DFT results

crystal  case  theory  remark  result
bare (010) facet of the β polymorph of Ga₂O₃  ordered monolayer of the alcohol C8H18O (R-OH → RO* + H*, R = octyl, H* on a surface anion), areal density 2.91 nm⁻², 2-molecule supercell  rev-vdW-DF2  includes a rearrangement of the surface  no. of gauche bonds in tails 0 per cell; mean number of adsorbate–substrate bonds 1 per molecule; mean O_ads–Ga_surf bond length 1.81 Å
reaction MoH2(EtCp)2* → MoH2(cyclo[C(CHCH3)CHCHCHCH])(EtCp)* + H* on Mo(110) precovered with 1.7 (EtCp) per nm²  periodic surface cell of 1.75 square nanometres  rev-vdW-DF2  -  r(C···H) of the scissile bond in the transition structure 1.61 Å; TS imaginary mode frequency with a frozen slab (absolute value) 1026 1/cm; Bader charge on the adsorbate in the transition state (net) -1.78 e; ZPE(TS) − ZPE(reactant state) -0.16 eV